Q: What does DFT (r2SCAN) give for In₂C₃N₆ (space group C2/m) ([100] axis strained uniaxially by +3%)?
A: The energy relative to the unstrained cell is 1.757 meV/atom and the uniaxial stress, positive in tension is 1.569 GPa.

Q: What does DFT (r2SCAN) give for Al₄BNPAs₃ (space group Cm)?
A: The mean distance from the B site to its 4 nearest neighbours is 2.087 Å.

Q: What does DFT-PBEsol give for NaAsSe₂ (space group R3m) (remark: without LO-TO splitting)?
A: The top optical phonon is 231 cm-1.

Task: estimate the SOGGA result for Ga5N2As3 (space group Imm2).
Answer: calculated band gap 0.00 eV

Task: estimate the MACE-MPA-0 (machine-learned potential) result for InGd₂La (space group P4/mmm) (remark: not the ground state).
Answer: bulk modulus 46 GPa

Q: What does PBEsol+DMFT give for LaCoP (space group I41md) (+0.8% biaxial strain in the (001) plane)?
A: The largest lasting moment of a d shell in the paramagnet is 0.354 μB, the largest instantaneous moment of a d shell is 1.457 μB and the mass enhancement of the quasiparticles is 1.461.

Task: estimate the PET-OMat-S (machine-learned potential) result for Cu₃Pd₂Ba (space group P6/mmm) (remark: without LO-TO splitting).
Answer: top optical phonon 211 cm-1

Task: estimate the DFT-PBEsol result for Ni₂YMgP₂ (space group P3̄m1).
Answer: elastic constant C33 91.43 GPa, elastic constant C44 46.64 GPa, Drude plasma energy (mean over directions) 4.079 eV, Drude plasma energy (in the basal plane) 4.769 eV, resistivity times mean free path, ρλ (mean over directions) 16.70 10⁻¹⁶ Ω m² and resistivity times mean free path, ρλ (in the basal plane) 12.78 10⁻¹⁶ Ω m²

Q: What does PET-OMat-S (machine-learned potential) give for GaCa₂Sr (space group P4/mmm)?
A: The energy of formation is -0.22 eV/atom.

Task: estimate the PET-OMat-S (machine-learned potential) result for AlZn₂AgO₄ (space group I4̄2m).
Answer: elastic constant C44 43.42 GPa, Poisson's ratio (Hill average) 0.374, longitudinal speed of sound in a polycrystal 5.528 km/s, transverse speed of sound in a polycrystal 2.483 km/s and elastic Debye temperature 358.0 K

Q: What does DFT-PBEsol give for Pt₉FeMn₂ (space group P3̄m1)?
A: The density of states within about 0.4 eV of the Fermi level is 0.815 states/eV per atom, the spin polarisation near the Fermi level is 4.05 %, the shear modulus (Hill average) is 105.8 GPa, the Young's modulus (Hill average) is 278.9 GPa, the elastic constant C11 is 418.2 GPa and the elastic constant C12 is 186.1 GPa.

Task: estimate the PBEsol+D3(BJ) result for BaKAs (space group F4̄3m).
Answer: calculated band gap 0.99 eV